Calculated properties

Compound & Case & Functional & Remark & NQCC C_Q for ¹⁷O [MHz] \\
\hline
low-density a-InGaZnO$_{4}$ model with ρ = 5.24 g·cm⁻³ & O atom (bonded to 1 In, 1 Ga and 1 Zn at 1.82 to 2.11 Å), defect-free, melt-quenched sample 6 & LAK on r²SCAN geometries & such values missed their lab check; a learned potential made the glass & 2.97 \\